Simulation summary

According to PBE+D3, S₂Sb₂Te (space group I4/mmm) (at 1 GPa) (remark: doubtful) has a density of states within about 0.2 eV of the Fermi energy of 0.141 states/eV per atom.